{"compound": "indium zinc oxide (amorphous, 2 In per 1 Zn)", "system": "O atom (bonded to 2 In and 2 Zn; 3.93 Å from the defect) at an O vacancy holding one H (charge +1; as H on metal; the missing O was bonded to 3 In and 1 Zn; nearest metals In at 2.1 Å, Zn at 2.4 Å, In at 2.6 Å, In at 2.7 Å and In at 3.0 Å)", "method": "LAK on r²SCAN geometries", "remark": "such values missed their lab check; a learned potential made the glass; includes a lasting rearrangement of the glass", "¹⁷O quadrupolar coupling constant C_Q [MHz]": -3.76}
{"compound": "tetragonal ordered In₀.₅Al₀.₅P", "space_group": "#115", "system": "Taᵢ", "method": "HSE06", "nearest-neighbor Ta-P distance (charge state +4) [Å]": 2.39, "nearest-neighbor Ta-P distance (charge state +2) [Å]": 2.69, "nearest-neighbor Ta-Al distance (charge state +1) [Å]": 2.66, "nearest-neighbor Ta-Al distance (charge state 0) [Å]": 2.66, "nearest-neighbor Ta-Al distance (charge state -1) [Å]": 2.62}